According to DFT-HSE06, silicon on the nitrogen site neighboring silicon on the nitrogen site in beta-Si3N4 (ground-state structure at each charge state q) (remark: the pair may not be bound; not checked against measurements) has a lowest eigenvalue of the elastic dipole tensor in charge state +2, with the Fermi level at the VBM (positive for lattice expansion) of 12.2 eV, an elastic dipole tensor, middle principal component, q = +2, EF at VBM, positive if the defect expands the lattice of 69.4 eV and a most positive principal value of the elastic dipole tensor for charge state +2, Fermi level pinned at the VBM (positive for an expansive defect) of 69.4 eV.
According to DD-r2SCAN, yttrium at the aluminum position neighboring yttrium at the aluminum position in alpha-Al2O3 (R-3c) (ground-state structure at each charge state q) (remark: not checked against measurements) has a lowest eigenvalue of the elastic dipole tensor in charge state 0 (positive for lattice expansion) of 27.0 eV, a second-largest principal component of the elastic dipole tensor for charge state 0 (positive if the defect expands the lattice) of 51.9 eV and an elastic dipole tensor, max. principal value (q = 0, > 0 for expansion) of 54.0 eV.
According to DFT-HSE06, oxygen at the carbon position neighboring titanium at the silicon position in 4H-SiC (ground-state structure at each charge state q) (remark: not checked against measurements) has a lowest eigenvalue of the elastic dipole tensor in charge state +2, with the Fermi level at the VBM (positive for lattice expansion) of -7.1 eV, an elastic dipole tensor, middle principal component, q = +2, EF at VBM, positive if the defect expands the lattice of 5.6 eV and a most positive principal value of the elastic dipole tensor for charge state +2, Fermi level pinned at the VBM (positive for an expansive defect) of 13.0 eV.
According to DFT-HSE06, an interstitial boron atom in zinc-blende ZnS (lowest-energy state along the hop path) (remark: a rival form or path lies close; not checked against measurements) has a lowest eigenvalue of the elastic dipole tensor in charge state +3, with the Fermi level at the VBM (positive for lattice expansion) of 18.7 eV, an elastic dipole tensor, middle principal component, q = +3, EF at VBM, positive if the defect expands the lattice of 18.7 eV and a most positive principal value of the elastic dipole tensor for charge state +3, Fermi level pinned at the VBM (positive for an expansive defect) of 20.8 eV.
At the RPBE level, gold at the tantalum position neighboring a tantalum vacancy in cubic TaC (lowest-energy state along the hop path) (remark: a rival form or path lies close; not checked against measurements) shows a P_min, lowest principal value of the elastic dipole tensor Pij (P > 0 for expansion) of 6.0 eV, an intermediate principal elastic dipole component (sign convention: positive = expansive) of 8.3 eV and an elastic dipole tensor, max. principal value (> 0 for expansion) of 19.3 eV.
At the DD-r2SCAN level, F on O's site next to Ti on Mg's site in MgO (Fm-3m) (in its lowest form at each charge) (remark: the pair may not be bound; the supercell may bias an open shell's anisotropy; not checked against measurements) shows a lowest eigenvalue of the elastic dipole tensor in charge state +2, with the Fermi level at the VBM (positive for lattice expansion) of 5.5 eV, an elastic dipole tensor, middle principal component, q = +2, EF at VBM, positive if the defect expands the lattice of 7.0 eV and a most positive principal value of the elastic dipole tensor for charge state +2, Fermi level pinned at the VBM (positive for an expansive defect) of 7.5 eV.
According to DFT-r2SCAN, zirconium at the scandium position neighboring an oxygen vacancy in cubic Sc2O3 (ground-state structure at each charge state q) (remark: not checked against measurements) has a lowest eigenvalue of the elastic dipole tensor in charge state -1, with the Fermi level at the VBM (positive for lattice expansion) of 2.8 eV, an elastic dipole tensor, middle principal component, q = -1, EF at VBM, positive if the defect expands the lattice of 3.9 eV and a most positive principal value of the elastic dipole tensor for charge state -1, Fermi level pinned at the VBM (positive for an expansive defect) of 7.4 eV.
According to DFT-r2SCAN, aluminum at the silicon position neighboring a nitrogen vacancy in sinoite (Si2N2O) (ground-state structure at each charge state q) (remark: the pair may not be bound; not checked against measurements) has a lowest eigenvalue of the elastic dipole tensor in charge state -2, with the Fermi level at the VBM (positive for lattice expansion) of -1.1 eV, an elastic dipole tensor, middle principal component, q = -2, EF at VBM, positive if the defect expands the lattice of 11.0 eV and a most positive principal value of the elastic dipole tensor for charge state -2, Fermi level pinned at the VBM (positive for an expansive defect) of 19.4 eV.